First-principles data

Formula & Space group & Functional & Volume per atom [Å^3/atom] \\
\hline
Sr4CaZn & P4/mmm & HSE06 & 45.6 \\